| Crystal | Symmetry | System | Functional | Remark | Result | experiment |
|---|---|---|---|---|---|---|
| Ga4ZnMgO8 | R3m | - | DD-r²SCANH | - | calculated maximum gap around the Fermi energy 5.317 eV; calculated E_LUMO − E_HOMO 5.317 eV | Zn0.5Mg0.5Ga2O4 (alloy, spinel, Fd-3m): band gap = 4.75 eV (single crystal) |
| SrCa2Mg9 | R-3m | Eu substituting for Ca, 1 in 8 | DFT-PBEsol | - | ΔE_sub 0.02 eV | - |
| RhLa6P2S3 | C2/m | neutral P vacancy defect, cell size N_atoms = 36 | DFT-r2SCAN | - | near-Fermi-level density of states (DOS, window half-width ≈ 0.4 eV) 0.563 states/eV per atom | - |
| In2GaAs3 | Pm | neutral In-on-Ga antisite (site 1 of 2), 24-atom cell, from the pure elements | DFT-r2SCAN | - | formation enthalpy 0.11 eV | - |
| MoZnO4 | - | atomically thin sheet | DFT (LDA) | - | ionisation energy 7.98 eV | - |
| GaAu(110) | Pnma | 9.3 Å slab | SG4 | doubtful: it includes the strain energy of another functional's geometry | surface energy σ 0.97 J m-2 | - |
| Au4Si(001) | C222_1 | 7.8 Å slab | DFT-PBEsol | - | surface energy σ 0.95 J m-2 | - |
| Cu3Li12Se2Br13 | P1 | short dopant–dopant distance | DFT-PBEsol | doubtful: the reference from which the result counts may be unsound | pair interaction energy (negative = attractive) 0.956 eV | - |
| GaY4LaSe4 | Cm | - | PET-OMAD-S (machine-learned potential) | - | volume per atom 24.4 A^3/atom | - |
| BaNiSi | Cmce | - | r²SCAN+rVV10 | - | heat of formation -0.53 eV/atom | - |
| ZnCd2SSe2(11-20) | P3m1 | 10.3 Å slab | optPBE-vdW | - | ionisation energy 5.93 eV | - |
| Mn2SrF6(10-11) | P-31m | 10.5 Å slab | DFT-r2SCAN | - | CBM depth below vacuum 2.25 eV | - |
| Ag3PSe4 | I-42m | - | r²SCAN+D4 | - | energy at which optical absorption first reaches 10 per micrometre 1.652 eV; reflectivity at 589 nm 26.12 %; refractive index at a wavelength of 589 nm 2.776; k (589 nm) 0.880; refractive index at a wavelength of 193 nm 1.972; k (193 nm) 1.538 | - |
| K2TlBr3 | Immm | (001) surface, 20.9 Å film | DFT-HSE06 | - | ionisation energy 5.55 eV | - |
| Rh3Mn2Ge | Cmmm | - | DFT-r2SCAN | - | net magnetization 1.57 μ_B/atom | - |
| CuYbSb | P6_3/mmc | neutral Cu vacancy defect, cell size N_atoms = 24 | DFT-HSE06 | doubtful | near-Fermi-level density of states (DOS, window half-width ≈ 0.4 eV) 0.285 states/eV per atom | - |